Formula; Method; Remark; Result
Zr (0001)/V2MoO8 (010) interface; r2SCAN+rVV10; this method failed a lab check: work of separation; work of separation 4.84 J/m²
AuSn (0001)/AlGaN2 (100) [wurtzite (11-20)] interface; r2SCAN+rVV10; this method failed a lab check: work of separation; work of separation 1.47 J/m²
YScO3 (001)/Co3O4 (110) interface; r2SCAN+rVV10; -; "work of separation 2.72 J/m²; shortest distance across 1.83 Å; interface dipole -1.31 eV"
PdCoO2 (01-15)/IrO2 (110) interface; r2SCAN+rVV10; -; "work of separation 2.10 J/m²; shortest distance across 1.96 Å; contact potential -1.79 eV"
CuAu (101)/IrSi (011) (MnP type); r2SCAN+rVV10; -; "work of separation 2.61 J/m²; work of adhesion (at most twice the metal's surface energy) 2.61 J/m²; contact angle 31 degrees; spacing 1.81 Å"
Sb (0001)/NbSi2 (0001) (C40 type); r2SCAN+rVV10; -; "work of separation 1.20 J/m²; work of adhesion (at most twice the metal's surface energy) 0.60 J/m²; contact angle 0 degrees; spacing 2.23 Å"
cubic GaN (100)/Ba5Sb4 (001) interface; r2SCAN+rVV10; -; "work of separation 1.97 J/m²; shortest distance across 2.46 Å; interface dipole 1.74 eV"
Im-3m Fe(110) on F-43m GaP(110); r2SCAN+rVV10; this method failed a lab check: work of separation; work of separation 2.88 J/m²
Pm-3m VIr3(110) on P4mm PbTiO3(100); r2SCAN+rVV10; this method failed a lab check: work of separation; work of separation 2.12 J/m²
AlInP2 (100) [zincblende (110)]/ZnSe (110) interface; r2SCAN+rVV10; -; "work of separation 1.65 J/m²; shortest distance across 2.32 Å; interface dipole 0.23 eV"
Mo3Si (110)/NbGe2 (10-10) interface; r2SCAN+rVV10; -; "work of separation 4.65 J/m²; shortest distance across 2.52 Å; contact potential 0.03 eV"
SrY2O4 (001)/rhombohedral InSe (0001) interface; r2SCAN+rVV10; -; "work of separation 0.38 J/m²; shortest distance across 2.95 Å; interface dipole -0.12 eV"
Im-3m Cr(100) on R-3m Bi(01-12); r2SCAN+rVV10; -; "work of separation 1.88 J/m²; shortest distance across 2.81 Å; contact potential -0.29 eV"
PbS (110)/Y2O3 (110) interface; r2SCAN+rVV10; -; "work of separation 0.79 J/m²; shortest distance across 2.27 Å; interface dipole 0.98 eV"
Sn (100)/ZnAl2O4 (001) (spinel type); r2SCAN+rVV10; this method failed a lab check: a work of adhesion's change between two substrates; "work of separation 0.45 J/m²; work of adhesion (at most twice the metal's surface energy) 0.45 J/m²; contact angle 104 degrees"
Ta4AlC3 (0001)/TiSi (001) interface; r2SCAN+rVV10; -; "work of separation 3.77 J/m²; shortest distance across 2.53 Å; contact potential 0.95 eV"